First-principles data

| compound | space group | case | functional | E_surf [J/m²] |
|---|---|---|---|---|
| PdPt2Fe3 (001) surface | P2/m | 6.5 Å film | EAM (force field) | 2.59 |